Computed values

amorphous indium gallium zinc oxide with an atomic ratio of In:Ga:Zn = 4:1:1, In atom (neighbours O at 2.14, 2.16, 2.16, 2.21, 2.34 and 2.39 Å; nearest metal Zn at 3.07 Å; 2.65 Å from the defect) at interstitial H (charge +1; as a hydroxyl; nearest metals In at 2.5 Å, In at 2.6 Å, In at 2.6 Å, In at 2.7 Å and Ga at 2.8 Å)
functional: HSE06 on r2SCAN geometries
remark: such values missed their lab check, which had only other elements; a learned potential made the glass
QCC C_Q for In-115: 254 MHz
electric field gradient asymmetry parameter: 0.51

amorphous indium gallium zinc oxide with an atomic ratio of In:Ga:Zn = 2:1:3, In atom (bonded to 5 O; 2.51 Å from the defect) (the higher in coupling of 2 such) at interstitial H (charge -1; as H on metal; nearest metals In at 1.9 Å, In at 2.5 Å, In at 2.5 Å, Zn at 2.5 Å and Ga at 2.7 Å)
functional: LAK on r2SCAN geometries
remark: such values missed their lab check, which had only other elements; a learned potential made the glass; usually not the lowest form at this charge
QCC C_Q for In-115: 174 MHz

amorphous indium gallium zinc oxide with an atomic ratio of In:Ga:Zn = 1:2:1, In atom (bonded to 6 O; 3.47 Å from the defect) at interstitial H (charge -1; as a hydroxyl; nearest metals Ga at 2.3 Å, Ga at 2.4 Å, In at 2.5 Å, Ga at 2.6 Å and In at 2.9 Å)
functional: r2SCAN meta-GGA
remark: such values missed their lab check, which had only other elements; a learned potential made the glass; metals trap two of the electrons, and in HSE06 such forms are almost never as stable as charge +1; includes a lasting rearrangement of the glass
QCC C_Q for In-115: 283 MHz
electric field gradient asymmetry parameter: 0.55

a-InZnO (In:Zn = 5:1), In atom (bonded to 6 O; 3.77 Å from the defect) at an O vacancy holding one H (charge +1; as H on metal; the missing O was bonded to 4 In; nearest metals In at 2.1 Å, In at 2.2 Å, In at 2.2 Å, In at 2.4 Å and In at 3.8 Å)
functional: LAK on r2SCAN geometries
remark: such values missed their lab check, which had only other elements; a learned potential made the glass; includes a lasting rearrangement of the glass
QCC C_Q for In-115: 138 MHz

amorphous indium gallium zinc oxide with an atomic ratio of In:Ga:Zn = 3:1:2, In atom (bonded to 6 O; 3.12 Å from the defect) at an O vacancy with one H 3.6 Å away (charge -1; as H on metal; the missing O was bonded to 3 In and 1 Ga; the metals nearest to the vacant site are Zn at 1.5 Å, Ga at 1.6 Å, In at 2.5 Å, Zn at 2.8 Å and Zn at 3.5 Å)
functional: LAK on r2SCAN geometries
remark: such values missed their lab check, which had only other elements; a learned potential made the glass; it may ionize in a larger cell; metals trap two of the electrons, and in HSE06 such forms are almost never as stable as charge +1
QCC C_Q for In-115: 125 MHz

a-InGaO (In:Ga = 2:1), In atom (bonded to 6 O; 3.71 Å from the defect) at interstitial H (charge -1; as H on metal; nearest metals In at 1.7 Å, Ga at 2.6 Å, In at 2.8 Å, In at 3.0 Å and In at 3.4 Å)
functional: r2SCAN meta-GGA
remark: such values missed their lab check, which had only other elements; a learned potential made the glass; usually not the lowest form at this charge; includes a lasting rearrangement of the glass
QCC C_Q for In-115: -163 MHz
electric field gradient asymmetry parameter: 0.61

amorphous In-Zn oxide (In:Zn = 2:1), In atom (bonded to 5 O; 2.43 Å from the defect) at an O vacancy (charge +2; the missing O was bonded to 3 In and 1 Zn; nearest metals Zn at 2.1 Å, In at 2.4 Å, In at 2.5 Å, In at 3.0 Å and Zn at 3.7 Å)
functional: r2SCAN meta-GGA
remark: such values missed their lab check, which had only other elements; a learned potential made the glass; includes a lasting rearrangement of the glass
QCC C_Q for In-115: 298 MHz
electric field gradient asymmetry parameter: 0.44

amorphous In-Ga-Zn oxide (In:Ga:Zn = 1:4:1), In atom (bonded to 5 O; 2.42 Å from the defect) at interstitial H (charge -1; as a hydroxyl; nearest metals In at 2.4 Å, Ga at 2.5 Å, Ga at 2.7 Å, In at 2.8 Å and In at 2.8 Å)
functional: HSE06 on r2SCAN geometries
remark: such values missed their lab check, which had only other elements; a learned potential made the glass; metals trap two of the electrons, and in HSE06 such forms are almost never as stable as charge +1; includes a lasting rearrangement of the glass
QCC C_Q for In-115: 246 MHz

amorphous indium gallium zinc oxide with an atomic ratio of In:Ga:Zn = 2:1:2, In atom (neighbours O at 2.08, 2.13, 2.20, 2.46 and 2.57 Å; H at 1.75 Å; nearest metal Ga at 3.02 Å; 1.75 Å from the defect) at an O vacancy holding two H (charge +2; as one H on metal and a hydroxyl; the missing O was bonded to 2 In and 1 Zn; nearest metals In at 1.8 Å, Zn at 2.5 Å, Zn at 2.7 Å, In at 2.8 Å and Zn at 3.2 Å)
functional: HSE06 on r2SCAN geometries
remark: such values missed their lab check, which had only other elements; a learned potential made the glass; the structure isn't a minimum in HSE06; includes a lasting rearrangement of the glass
QCC C_Q for In-115: -408 MHz
electric field gradient asymmetry parameter: 0.27

a-InGaO (In:Ga = 3:1), In atom (bonded to 4 O; to 5 O without the defect; 3.89 Å from the defect) at interstitial H (charge -1; as a hydroxyl; nearest metals In at 2.6 Å, In at 2.6 Å, In at 2.9 Å, In at 3.2 Å and In at 3.5 Å)
functional: r2SCAN meta-GGA
remark: such values missed their lab check, which had only other elements; a learned potential made the glass; metals trap two of the electrons, and in HSE06 such forms are almost never as stable as charge +1
QCC C_Q for In-115: -265 MHz
electric field gradient asymmetry parameter: 0.45

amorphous indium gallium zinc oxide with an atomic ratio of In:Ga:Zn = 5:1:6, In atom (bonded to 5 O and 1 H; to 5 O without the defect; 2.06 Å from the defect) at an O vacancy with one H 2.0 Å away (charge -1; as H on metal; the missing O was bonded to 1 In, 1 Ga and 1 Zn; the metals nearest to the vacant site are Zn at 1.6 Å, Ga at 1.7 Å, In at 2.3 Å, Zn at 3.4 Å and In at 3.4 Å)
functional: LAK on r2SCAN geometries
remark: such values missed their lab check, which had only other elements; a learned potential made the glass; it may ionize in a larger cell; metals trap two of the electrons, and in HSE06 such forms are almost never as stable as charge +1
QCC C_Q for In-115: -158 MHz

a-InGaO (In:Ga = 1:2), In atom (bonded to 6 O; 3.98 Å from the defect) at an O vacancy holding one H (charge -1; as H on metal; the missing O was bonded to 1 In and 2 Ga; nearest metals Ga at 1.7 Å, Ga at 1.9 Å, In at 2.2 Å, In at 3.2 Å and Ga at 3.5 Å)
functional: LAK on r2SCAN geometries
remark: such values missed their lab check, which had only other elements; a learned potential made the glass; the structure isn't a minimum in HSE06; metals trap two of the electrons, and in HSE06 such forms are almost never as stable as charge +1
QCC C_Q for In-115: -153 MHz

amorphous indium gallium zinc oxide with an atomic ratio of In:Ga:Zn = 3:1:1, In atom (neighbours O at 2.13, 2.13, 2.20, 2.30 and 2.40 Å; H at 1.86 Å; nearest metal Ga at 2.93 Å; 1.86 Å from the defect) at an O vacancy with one H 2.8 Å away (charge -1; as H on metal; the missing O was bonded to 3 In; the metals nearest to the vacant site are In at 1.6 Å, In at 1.8 Å, In at 2.3 Å, In at 3.2 Å and Ga at 3.6 Å)
functional: HSE06 on r2SCAN geometries
remark: such values missed their lab check, which had only other elements; a learned potential made the glass; it may ionize in a larger cell; metals trap two of the electrons, and in HSE06 such forms are almost never as stable as charge +1
QCC C_Q for In-115: 246 MHz
electric field gradient asymmetry parameter: 0.86

melt-quenched amorphous InGaZnO4 (quench rate 3 K/ps), In atom (with a share of the trapped electrons; neighbours O at 2.24, 2.29 and 2.39 Å; nearest metal Zn at 3.03 Å; 4.14 Å from the defect) at interstitial H (charge -1; as a hydroxyl; nearest metals Ga at 2.4 Å, Ga at 2.4 Å, Zn at 2.6 Å, Ga at 3.2 Å and Ga at 3.3 Å)
functional: LAK on r2SCAN geometries
remark: such values missed their lab check, which had only other elements; a learned potential made the glass; it may ionize in a larger cell; metals trap two of the electrons, and in HSE06 such forms are almost never as stable as charge +1
QCC C_Q for In-115: 380 MHz
electric field gradient asymmetry parameter: 0.41

amorphous In-Ga-Zn oxide (In:Ga:Zn = 10:1:1), In atom (neighbours O at 2.08, 2.10, 2.17, 2.19 and 2.23 Å; nearest metal Zn at 3.15 Å; 2.33 Å from the defect) at an O vacancy (charge +2; the missing O was bonded to 2 In and 1 Zn; nearest metals Zn at 1.9 Å, In at 2.2 Å, In at 2.3 Å, In at 3.2 Å and In at 3.5 Å)
functional: LAK on r2SCAN geometries
remark: such values missed their lab check, which had only other elements; a learned potential made the glass
QCC C_Q for In-115: 216 MHz
electric field gradient asymmetry parameter: 0.32

a-InZnO (In:Zn = 1:3), In atom (bonded to 4 O; to 5 O without the defect; 2.48 Å from the defect) at an O vacancy (charge +2; the missing O was bonded to 1 In and 3 Zn; nearest metals Zn at 2.3 Å, Zn at 2.3 Å, Zn at 2.5 Å, In at 2.5 Å and Zn at 3.1 Å)
functional: r2SCAN meta-GGA
remark: such values missed their lab check, which had only other elements; a learned potential made the glass; includes a lasting rearrangement of the glass
QCC C_Q for In-115: 442 MHz
electric field gradient asymmetry parameter: 0.67